With r²SCAN, we obtain for the (311) surface of CaY2O4 (Fd-3m) (ending in half a plane of Y over 3 O, from the bulk band edges) an electron affinity of 0.32 eV. Calculations on Ca5Al2Si3O14(0 1 0) (C2/c, no. 15) (outermost layer 2 O (out of 8 O), subsurface 6 O (out of 8 O) and Ca, from the bulk band edges) with r²SCAN yield an electron affinity of 0.47 eV. With HSE06, we obtain for 6H-perovskite Ba3NiRu2O9(0001) (outermost layer half a layer of Ni, subsurface BaO3, from the bulk band edges) an electron affinity of 2.97 eV. Calculations on GaAl(BO3)2(01-12) (R-3, no. 148) (outermost layer half a layer of O, subsurface half a layer of B2O2, half a layer of O and GaAl, from the bulk band edges) with HSE06 yield an electron affinity of 2.64 eV. With r²SCAN, we obtain for the (010) surface of Cu2SiSe3 (Cmc21) (ending in Cu2SiSe3 over Cu2SiSe3, from the bulk band edges) an electron affinity of 4.21 eV. With HSE06, we obtain for WMo2O6(1 1 0) (P42/mnm, no. 136) (outermost layer O, subsurface 2 O, from the bulk band edges) an electron affinity of 4.70 eV. With HSE06, we obtain for La15GdO24(1 1 0) (C2, no. 5) (outermost layer LaO2, subsurface O, from the bulk band edges) an electron affinity of 0.04 eV. Calculations on YAg3P2S8(0 0 1) (C2/c, no. 15) (outermost layer S, subsurface 2 S, P and S, from the bulk band edges) with r²SCAN yield an electron affinity of 4.41 eV. Calculations on Er3CuSnS7(10-10) (P63, no. 173) (outermost layer half a layer of Cu, subsurface S, from the bulk band edges) with HSE06 (remark: 4f levels left out) yield an electron affinity of 4.03 eV. With HSE06, we obtain for the (001) surface of Sc2Te5O13 (P-1) (ending in Te (out of TeO) over O (out of TeO) and O, from the bulk band edges) an electron affinity of 1.82 eV. Calculations on AgCuIn2S4(1 0 3) (I-42m, no. 121) (outermost layer half a layer of Ag, subsurface S, from the bulk band edges) with r²SCAN yield an electron affinity of 5.01 eV. With r2SCAN+rVV10, we obtain for CrO3(1 0 0) (Ama2, no. 40) (outermost layer half a layer of CrO2, subsurface O, from the bulk band edges) an electron affinity of 6.55 eV. With r2SCAN+U, we obtain for Mn(SeO3)2(0 0 1) (P21/c, no. 14) (outermost layer O, subsurface Mn, from the bulk band edges) an electron affinity of 5.99 eV. Calculations on Sm2(CN2)3(1 1 0) (C2/m, no. 12) (outermost layer CN2, subsurface Sm, from the bulk band edges) with HSE06 (remark: 4f levels left out) yield an electron affinity of 2.78 eV. Calculations on the (111) surface of BaSeF (C2/m) (ending in Se over F, from the bulk band edges) with HSE06 yield an electron affinity of 2.03 eV. With r2SCAN+rVV10, we obtain for 1T-SnSe2(10-13) (outermost layer Se, subsurface Se, Sn and Se, from the bulk band edges) an electron affinity of 5.62 eV. In experiments on SnSe2 (P-3m1), the electron affinity is 5.18 eV (n-type). With HSE06, we obtain for BaAg2SnSe2S2(1 0 0) (C2, no. 5) (outermost layer Ag, subsurface SeS, from the bulk band edges) an electron affinity of 3.89 eV. Calculations on MnP2O6(1 0 0) (C2/c, no. 15) (outermost layer O, subsurface O and O, from the bulk band edges) with HSE06 yield an electron affinity of 2.75 eV. With HSE06, we obtain for BaLaAgTe2S(1 3 0) (Cmcm, no. 63) (outermost layer Ag, subsurface S, from the bulk band edges) an electron affinity of 3.13 eV. Calculations on rock-salt PbSe(1 1 1) (outermost layer half a layer of Pb, subsurface Se, from the bulk band edges) with r2SCAN+rVV10 yield an electron affinity of 3.42 eV. When PbSe (Fm-3m) is measured, the electron affinity is 4.2 eV. With HSE06, we obtain for SbS2(1 1 0) (C2/m, no. 12) (outermost layer Sb, subsurface SbS, from the bulk band edges) an electron affinity of 3.46 eV. With r²SCAN, we obtain for CsSb2F7(1 1 -1) (C2/c, no. 15) (outermost layer F, subsurface F, from the bulk band edges) an electron affinity of 2.21 eV. Calculations on the (1 0 1) face of schiavinatoite (NbBO4) (outermost layer BO, subsurface O, from the bulk band edges) with r²SCAN yield an electron affinity of 4.20 eV. With HSE06, we obtain for Ba2InGaO5(1 1 0) (Imma, no. 74) (outermost layer half a layer of InO, subsurface Ba, from the bulk band edges) an electron affinity of 1.77 eV.